Calculated properties

Pb<sub>2</sub>SSe [Pmmn], at 1.5 gigapascals by PET-OMAD-S (machine-learned potential) (remark: doubtful: it includes the strain energy of another functional's geometry) → enthalpy relative to the P4/nmm phase -0.250 meV per atom
Hg<sub>2</sub>STe [P4/mmm], at 3 gigapascals by PBE (remark: doubtful: it includes the strain energy of another functional's geometry) → enthalpy relative to the P4/nmm phase 33.40 meV per atom
Zr-Ni compound ZrNi [P4/mmm], at 7.5 gigapascals by PBE (remark: doubtful: it includes the strain energy of another functional's geometry) → enthalpy relative to the P4/nmm phase -106.3 meV per atom